Calculated properties

When a two-dimensional crystal of Bi5SbSe9 is calculated with DFT-PBEsol, the mean nearest-neighbour distance is 2.853 Å, the thickness between the outermost atoms is 6.954 Å, the cell parameter a is 7.095 Å, the mean Bi–neighbor distance (6 nearest neighbors) is 2.948 Å and the mean Sb–neighbor distance (6 nearest neighbors) is 2.892 Å.
When a (10-10)-oriented surface of cesium thallium iodide CsTlI2 (P-3m1) (13.5 Å thick film) is calculated with DFT-PBE, the mean nearest-neighbour distance is 3.551 Å, the slab thickness d between the centres of the outermost atoms is 11.26 Å and the shortest interatomic contact is 3.370 Å.
When the (010) surface of orthorhombic CsPbBr3 (Pnma) (6.8 Å film) is calculated with DFT-PBEsol, the mean nearest-neighbour distance is 2.980 Å, the slab thickness d between the centres of the outermost atoms is 7.108 Å and the shortest interatomic contact is 2.784 Å.
We ran DFT-PBEsol on a (100)-oriented surface of Ni2GeSi (Pmn2_1) (10.1 Å thick film) and found that its mean nearest-neighbour distance is 2.277 Å, its slab thickness d between the centres of the outermost atoms is 8.534 Å and its shortest interatomic contact is 2.223 Å.
We ran DFT-PBEsol on a (100)-oriented surface of Ga4AlP2As3 (I-4m2) (3.9 Å thick film) and found that its mean nearest-neighbour distance is 2.340 Å, its slab thickness d between the centres of the outermost atoms is 3.313 Å and its shortest interatomic contact is 2.285 Å.
When a (010)-oriented surface of zirconium titanium silicide ZrTiSi2 (Pmc2_1) (10.3 Å thick film) is calculated with DFT-PBEsol, the mean nearest-neighbour distance is 2.508 Å, the slab thickness d between the centres of the outermost atoms is 9.259 Å and the shortest interatomic contact is 2.375 Å.
When a (010)-oriented surface of indium gallium telluride In3GaTe4 (P-1) (20.9 Å thick film) is calculated with DFT-PBEsol, the mean nearest-neighbour distance is 2.961 Å, the slab thickness d between the centres of the outermost atoms is 20.90 Å and the shortest interatomic contact is 2.875 Å.
When a two-dimensional crystal of RuFeCTe (Pmn2_1) (thickness of 2 layers) is calculated with PBE+D3(BJ), the mean nearest-neighbour distance is 2.175 Å, the thickness between the outermost atoms is 13.92 Å and the mean spacing of neighbouring layers is 8.112 Å.
We ran DFT-PBE on the (110) surface of Co (Fm-3m) (10.0 Å film) and found that its mean nearest-neighbour distance is 2.403 Å, its slab thickness d between the centres of the outermost atoms is 8.453 Å and its shortest interatomic contact is 2.362 Å.
We ran DFT-PBEsol on a (100) film of PdNi (about 13 Å thick ({111} on the underlying cubic axes), with Cu for the outermost Pd) and found that its mean nearest-neighbour distance is 2.483 Å, its thickness between the outermost atoms is 10.54 Å and its minimum distance d_min from a substitution site to any atom in the rest of the slab is 2.535 Å.
When the (100) surface of LiNiO2 (C2/m) (9.6 Å film) is calculated with DFT-PBE, the mean nearest-neighbour distance is 1.916 Å, the slab thickness d between the centres of the outermost atoms is 9.132 Å and the shortest interatomic contact is 1.838 Å.
When the (001) surface of Na2CdSnS4 (I-42m) (9.9 Å film) is calculated with DFT-PBEsol, the mean nearest-neighbour distance is 2.567 Å, the slab thickness d between the centres of the outermost atoms is 9.354 Å and the shortest interatomic contact is 2.392 Å.
We ran DFT (LDA) on the (110) surface of Mn2PtNi (Pmmm) (4.2 Å film) (remark: doubtful) and found that its mean nearest-neighbour distance is 2.260 Å, its slab thickness d between the centres of the outermost atoms is 2.114 Å and its shortest interatomic contact is 2.091 Å.
When a two-dimensional crystal of 1T-platinum disulfide (1-layer) is calculated with rev-vdW-DF2, the mean nearest-neighbour distance is 2.397 Å, the thickness between the outermost atoms is 2.496 Å and the cell parameter a is 3.544 Å.
When a (010)-oriented surface of vanadium cobalt nickel silicide VCo2NiSi2 (P2_1/m) (5.3 Å thick film) is calculated with DFT-PBEsol, the mean nearest-neighbour distance is 2.283 Å, the slab thickness d between the centres of the outermost atoms is 3.908 Å and the shortest interatomic contact is 2.250 Å.
When a (110)-oriented surface of CsCl-type PtAl (4.3 Å thick film) is calculated with DFT-PBEsol, the mean nearest-neighbour distance is 2.601 Å, the slab thickness d between the centres of the outermost atoms is 2.158 Å and the shortest interatomic contact is 2.601 Å.